compound & system & theory & shortest hydrogen bond at the most stable domain-wall position [Å] & H Bader charge at the energetically favoured wall site [e] & distance from H to its nearest bonded neighbour in the preferred domain [Å] & Bader charge of H in its preferred domain [e] \\
\hline
proton bonded to O at the 180° domain wall on (010) in polar orthorhombic (Pca2₁) HfO2 & +1 charge state, 3-coordinated O site, defect position (0.25, 0.75, 0.25) in the nonpolar parent cell, 1 defect/53 Å² of wall, tetragonal mode changing sign across the wall with polar layers in register, local Pbca structure & r2SCAN+rVV10 & 0.97 & 0.57 & 0.97 & 0.57 \\
a proton bound to O at the 180° domain wall on (010) in polar orthorhombic (Pca21) ZrO2 & with the tetragonal pattern reversed and the polar layers in register, which is locally Pbca, charge +1, defect at (0.25, 0.75, 0.25) of the non-polar parent's cell, 3-fold O site, one defect per 54 Å² of wall & r2SCAN+rVV10 & 0.97 & 0.57 & 0.97 & 0.57 \\
a proton bound to N at the 180° domain wall on (11-20) in wurtzite AlN & the armchair inversion boundary, charge +1, one defect per 107 Å² of wall & r2SCAN+rVV10 & 1.02 & 0.28 & 1.01 & 0.24 \\
proton bound to O at the 180° domain wall on (11-20) in R3c LiNbO3 & Y wall, defect charged +1, at (0.875, 0.25, 0.625) of the rhombohedral cell of the unpolarized parent, 82 Å² of wall for each defect & r2SCAN+rVV10 & 0.99 & 0.60 & 0.98 & 0.60 \\